Computed values

r²SCAN gives a Zn atom (bonded to 4 O at 1.88 to 2.09 Å) in a-InGaZnO4 cooled at a rate of 3 × 10¹² K/s (defect-free, quenched sample 7) (remark: such values missed their lab check; a learned potential made the glass) a quadrupole coupling C_Q of ⁶⁷Zn of 23.2 MHz and a field-gradient asymmetry η of 0.65.